Simulation summary

crystal	space group	system	theory	remark	result	experimental value
RhPdCu2	Fm-3m	-	r²SCAN	-	magnetic moment 0.32 μB/atom	-
tetragonal Ni9Ge	P4/mmm	double counting: fixed, bands: pbesol, kelvin: 600	PBEsol+DMFT at 600 K with a fixed double counting	-	DMFT magnetic-ion character of the band-edge states (lesser of the two edge values, 0 if there is no gap or a broad band defines it) 0.00 %	-
monoclinic ZrMnF8	C2	-	r2SCAN+U	-	first-step weight loss due to F2 release 6.4 %	-
monoclinic SnNiSb2S6	P2_1/c	-	r2SCAN+rVV10	-	maximum atomic magnetic moment μ_max 1.38 μB; spontaneous magnetization 0.00 T; energy of the lowest non-ferromagnetic order relative to the ferromagnetic state -11 meV per magnetic atom	-
cubic Ni6PbO8	Fm-3m	-	r2SCAN+U	-	crystallographic density D_x 7.38 g/cc; formation energy with respect to competing phases 129 meV/atom	-
alpha-quartz SiO2	P3_221	(01-11) face	r²SCAN	-	ionization energy 8.32 eV	SiO2 (amorphous): ionisation energy = 9.4 eV
trigonal CaB2SeO6	P3_2	NSP calculation	r²SCAN	-	computed band gap 4.95 eV	-
tetragonal TiGa2Fe8MgO16	I-42d	-	r2SCAN+U	-	maximum atomic magnetic moment μ_max 3.97 μB; spontaneous magnetization 0.00 T; energy of the lowest non-ferromagnetic order relative to the ferromagnetic state -12.2 meV per magnetic atom	-
monoclinic B2SeS2	P2_1/c	-	r2SCAN+rVV10	-	cell volume per atom 21.0 A^3/atom	-
Hf2MnAl3	R-3m	(12-32) surface	r²SCAN	-	workfunction 3.99 eV	-
hexagonal CuNi	P-6m2	-	r²SCAN	the magnetic order is undecided	magnetic moment 0.00 μB/atom	-
tetragonal FeMn	P4/nmm	(103) face	r²SCAN	-	workfunction 4.05 eV	-
FeNi3Ge4	Pm	-	r²SCAN	-	cell volume per atom 13.4 A^3/atom	-
orthorhombic FeLuSi2	Cmcm	-	r²SCAN	-	magnetic moment 0.00 μB/atom	-
tetragonal Al2RuFe	P4/mmm	-	r²SCAN	-	crystallographic density D_x 6.70 g/cc; cohesive energy of the solid 5.00 eV atom⁻¹; total density of states (TDOS) at E_F 0.412 per eV per atom	-
Cu2ZnO2	P21212	-	r²SCAN	-	magnetic moment 0.00 μB/atom	-